| compound | system | theory | remark | result |
|---|---|---|---|---|
| RuF₂* on Ru(0001) | - | rev-vdW-DF2 | - | net Bader charge on the adsorbate -0.47 e; work function change on adsorption (one adsorbate per 1.02 nm²) 0.73 eV; highest harmonic wavenumber of the adsorbate 603 cm-1 |
| Mo(CH3C(O)CHC(CH2)O)(acac) adsorbed on Mo(321) | acac: acetylacetonate | rev-vdW-DF2 | - | net Bader charge on the adsorbate -2.59 e; work function change on adsorption (one adsorbate per 1.67 nm²) -0.63 eV; highest harmonic wavenumber of the adsorbate 3078 cm-1 |
| HfCp(NMe2)3 adsorbed on fluorinated monoclinic HfO2(-111), with 18.3 F per nm² | coverage 0.76 per nm², intact | r2SCAN+rVV10 | the surface is metastable, as it has a lower form; a bond of the surface opens | net Bader charge on the adsorbate 0.32 e; vacuum level shift on adsorption -2.06 eV |
| CF adsorbed on OH-terminated amorphous SiO₂ (4.1 OH nm⁻²) | coverage 0.69 per nm², intact | r2SCAN+rVV10 | one small patch, and a learned potential made the glass; the surface is metastable, as it has a lower form; at best metastable, as a reacted form is lower in r2SCAN+rVV10 | net Bader charge on the adsorbate -0.06 e; vacuum level shift on adsorption 0.07 eV; magnitude of the adsorbate's Hirshfeld spin moment 0.89 μB |